Crystal, Symmetry, Case, Functional, Remark, Result
amorphous Ga-Zn oxide (Ga:Zn = 2:1), -, "O atom (bonded to 3 Ga and 1 Zn; 2.62 Å from the defect) (the higher in coupling of 2 such) at an O vacancy holding two H (charge 0; as two H on metals; the missing O was bonded to 2 Ga and 1 Zn; nearest metals Ga at 1.7 Å, Ga at 1.9 Å, Zn at 2.0 Å, Zn at 3.0 Å and Ga at 3.1 Å)", LAK on r²SCAN geometries, such values missed their lab check; a learned potential made the glass, C_Q (e²qQ/h) of ¹⁷O 3.26 MHz
oxygen interstitial close to the amorphous HfO2/amorphous Al2O3 interface, -, "layer: amorphous HfO2, distance from interface 1: 5.8 Å, bonded atoms: 3 Hf + 1 O (charge +2), 4 Hf (charge -2)", HISS, one site in one model; shallow levels aren't counted; includes a wider rearrangement of the stack; the defect moves or rebonds away from this site; its depth differs with its charge, most stable defect charge state with the Fermi energy at the amorphous HfO2 valence-band edge 2 e; charge state of lowest formation energy at the conduction band minimum of amorphous HfO2 -2 e
Pt(111) (clean surface), -, "C atom (in C5MoO5; bonded to O and Mo) of reacted Mo(CO)6 (split into C5MoO5 (on Pt) and CO (on Pt)), adsorbed at an areal density of 0.94/nm²", PBEsol ΔSCF on r²SCAN+rVV10 geometries, "its lab check passed, but had no case like this; other products may be lower; a charge-transfer final state, so the main line may lie higher", C 1s core-level binding energy relative to E_F (calibrated against one experimental peak) 285.85 eV
"amorphous Si2N2O surface with NH2, OH and NH densities of 1.7, 3.4 and 3.4 nm⁻², respectively", -, "Cl atom (bonded to B; one of 3 alike) of intact adsorbed BCl3, adsorbed at an areal density of 0.85/nm²", r²SCAN+rVV10, "one small patch, and a learned potential made the glass; the surface is metastable, as it has a lower form; a bond of the surface opens", r(Cl-B) 1.95 Å; Δz above the uppermost heavy atom of the adsorbate-free surface 0.5 Å
4H-SiC, P63mc, "S migration by the vacancy mechanism, path: the lowest for long-range travel within one plane, on Si's site, paired with a vacancy of Si, charge +1", HSE06, a rival form or path lies close; the supercell may bias an open shell's anisotropy; not checked against measurements, "lowest principal component of the activation elastic dipole tensor, transition state minus the orientation average of the ground state (positive if the crystal expands) -1.2 eV; ΔP_2 (ΔP_1 ≤ ΔP_2 ≤ ΔP_3), principal values of the saddle-point elastic dipole minus the orientation-averaged ground-state dipole, positive = expansive 5.4 eV; ΔP_max, largest principal elastic dipole of the transition state after subtracting the orientation-averaged ground-state dipole (positive for dilatation of the crystal) 30.6 eV"
polar orthorhombic (Pca21) ZrO2 with Zn on 3.12% of the cation sites and compensating vacancies on 1.56% of the O sites, -, "(111) film at 0% biaxial strain, one quasi-random Zr31ZnO63 cell, uniform polarization reversal through the tetragonal structure", PBEsol, not checked against measurements, energy barrier for polarization reversal 29.0 meV per formula unit; energy difference between the reversed and initial states at fixed dopant positions 7.4 meV per formula unit; spontaneous polarization P_s (half the switched charge along c) 49.5 μC cm⁻²
amorphous oxide with a metal composition of In:Ga:Zn = 5:1:3, -, "O atom (bonded to 3 In and 1 Zn; 3.01 Å from the defect) at an O vacancy (charge +2; the missing O was bonded to 2 In and 2 Zn; nearest metals In at 2.1 Å, Zn at 2.2 Å, In at 2.6 Å, Zn at 2.8 Å and In at 3.4 Å)", r²SCAN, "not checked against measurements; a learned potential made the glass; without the cell's charged background, about 0.2 eV higher per unit of positive charge; with the core hole its sign may differ", "initial-state chemical shift of the O 1s binding energy from its mean in the defect-free film 0.57 eV; ΔE_B(O 1s, initial state) with respect to the same site in the defect-free cell 0.20 eV"
TS1 for Sn–O bond cleavage in Sn(OH)3-OSn(OH)3 (SnO2 cluster model) by aqueous HF2⁻, -, "4 further explicit waters, etchant at 1 mol/L, a path on which the metal first binds the new group; at this point: Sn-F forms and H transfer", B3LYP-D4/C-PCM, -, Sn–O(leaving group) distance 2.161 Å; imaginary-mode frequency ν_i (magnitude) 44 1/cm; Sn···F distance for the bond being formed 3.244 Å; angle between the forming bond and the leaving-group bond 91 degrees
NiF2(110), -, "reaction Ni* + 2 F* + HNMe2(g) → Ni vacancy + NiF(NMe2)(g) + HF(g) at a top Ni atom (originally bonded to 5 F), 1.20 nm² cell", rev-vdW-DF2//r²SCAN+rVV10, r2SCAN+rVV10 missed its lab check on which materials etch, net reaction energy per atom removed 4.06 eV
fluorine adatom on the (110) face of CoSi2 with both cobalt and silicon in the terminating layer, -, -, detailed balance with unit sticking on RPBE//rev-vdW-DF2, the same calculation in rev-vdW-DF2 missed its lab check on binding energies, log10 of the desorption rate constant in s⁻¹ at 200 °C -34.0; log10 of the desorption rate constant in s⁻¹ at 300 °C -25.6; log10 of the desorption rate constant in s⁻¹ at 400 °C -19.6
amorphous In-Ga oxide (In:Ga = 2:1), -, "O atom (neighbours Ga at 1.84 Å (which has 4 O), In at 2.08 Å (5 O), In at 2.19 Å (5 O); 2.13 Å from the defect) at an O vacancy (charge +2; the missing O was bonded to 2 In and 1 Ga; nearest metals Ga at 2.0 Å, In at 2.3 Å, In at 2.6 Å, Ga at 2.9 Å and Ga at 3.7 Å)", r²SCAN with a full core hole, such values missed their lab check; a learned potential made the glass, O K-edge XAS onset shift vs. the same atom in the defect-free structure -0.11 eV; shift in the center of gravity of the O K-edge absorption relative to the same atom without the defect -0.36 eV
"beryllium- and hafnium-codoped wurtzite GaN, with 12.5% and 12.5% of cation sites occupied, respectively", -, "zero stress, single Ga36Be6Hf6N48 SQS, homogeneous polarization switching via the nonpolar h-BN-like phase", r²SCAN+rVV10, -, cell volume per cation at the saddle point 22.35 Å^3; c/a ratio at the transition state 1.436; calculated bandgap (at the transition state) 1.4 eV